Simulation summary

Crystal  Symmetry  Method  Result
zirconium cobalt arsenide (ZrCoAs)  F-43m, cubic  GW (G₀W₀@PBEsol)  theoretical min. direct gap 2.050 eV
ZrAlN2  P-3m1  PET-OMat-S (machine-learned potential)  single-crystal elastic constant C44 110.3 GPa; VRH Poisson's ratio 0.231; longitudinal acoustic velocity (polycrystalline average) 8.561 km s⁻¹; isotropic aggregate VS 5.067 km s⁻¹; elastic Debye temperature θD 758.9 K